formula & space group & method & remark & mixing energy relative to TaB$_{2}$ and WB$_{2}$ in the P6/mmm structure [meV/atom] \\
\hline
Ta$_{2}$WB$_{6}$ & No. 166 & LDA (VWN) & doubtful: it includes the strain energy of another functional's geometry & 3.577 \\